Compound	Case	Method	Remark	XPS chemical shift ΔE_b of the In 3d level relative to its mean in the defect-free film [eV]
amorphous indium gallium oxide with an atomic In:Ga ratio of 2:1	In atom (neighbours O at 2.14, 2.15, 2.15, 2.32 and 2.55 Å; H at 1.74 Å; nearest metal Ga at 3.24 Å; 1.74 Å from the defect) at interstitial H (charge -1; as H on metal; nearest metals In at 1.7 Å, In at 2.7 Å, In at 2.9 Å, In at 3.3 Å and In at 3.4 Å)	r2SCAN ΔSCF	not checked against measurements; a learned potential made the glass; usually not the lowest form at this charge; includes a lasting rearrangement of the glass; without the cell's charged background, about 0.2 eV higher per unit of positive charge	-0.23